Simulation summary

At the HSE06-D3(BJ)//r2SCAN+rVV10 with a CCSD(T) cluster correction level, the reaction O-As(NMe2)2* + H2O → O-As(NMe2)(OH)* + HNMe2 (co-reactant's ligand exchange; following O-H* + As(NMe2)3 → O-As(NMe2)2* + HNMe2; the grafted As is bonded to one O of the surface) on α-cristobalite SiO2(101) at a hydroxyl coverage of 4.9 nm⁻² (one OH per silanol Si) (cell area 1.63 nm²) (remark: not checked against measurements; includes a rearrangement after desorption) shows a desorption energy of the gaseous product of -0.38 eV.